DFT results

Task: estimate the HSE06 result for a 2D slab of HfTiPt2Se8 (remark: doubtful).
Answer: electron affinity (EA) 4.33 eV

Q: What does r²SCAN give for the Ca2SnTe3(10-10) surface in P-3m1 (11.6 Å thick)?
A: The electron affinity (EA) is 2.67 eV.

Q: What does r²SCAN+D3(BJ) give for a 2D slab of SiTe in Cmc2_1 (2-layer slab)?
A: The electron affinity (EA) is 3.87 eV.

Task: estimate the HSE06 result for the Cd3SSeTe(10-10) surface in P6_3mc (7.5 Å thick).
Answer: electron affinity (EA) 3.94 eV

Q: What does TM give for a 2D slab of InGaSTe in R3m (3-layer slab) (remark: doubtful)?
A: The electron affinity (EA) is 5.31 eV.

Task: estimate the r²SCAN result for the (100) surface of Ca2GeP2 in Cmc21 (7.6 Å film).
Answer: electron affinity (EA) 2.52 eV

Task: estimate the r²SCAN result for the MgPbS2(11-20) surface in R-3m (5.8 Å thick).
Answer: electron affinity (EA) 3.79 eV

Q: What does r²SCAN give for the (010) surface of K4ThO4 in C2/m (3.7 Å film)?
A: The electron affinity (EA) is 0.99 eV.

Task: estimate the r²SCAN result for the Ca2AsI(11-20) surface in R-3m (4.3 Å thick).
Answer: electron affinity (EA) 2.20 eV

Task: estimate the r²SCAN+rVV10 result for the Cu2CoBr4(101) surface in I-42m (14.8 Å thick).
Answer: electron affinity (EA) 4.65 eV

Task: estimate the MS1 result for a 2D slab of GeBiSbTe4 in Pm (1 layer thick) (remark: doubtful).
Answer: electron affinity (EA) 4.78 eV

Task: estimate the N12 result for the InSb3Se6(010) surface in P2_1/m (8.2 Å thick).
Answer: electron affinity (EA) 3.78 eV

Q: What does r²SCAN+D3(BJ) give for the Cd5S2Se3(100) surface in I-4m2 (4.2 Å thick)?
A: The electron affinity (EA) is 3.71 eV.

Q: What does mTASK give for a neutral selenium vacancy (site 6 of 6) in a sheet of ScBiSb2Se6 (20 atoms/cell) (remark: doubtful)?
A: The electron affinity (EA) is 3.92 eV.

Q: What does LDA give for the (0001) surface of Bi2Se3 in R-3c (6.5 Å film)?
A: The electron affinity (EA) is 4.25 eV.

Task: estimate the PBEsol result for the (11-20) surface of BaZnSi in P63/mmc (4.3 Å film).
Answer: electron affinity (EA) 2.43 eV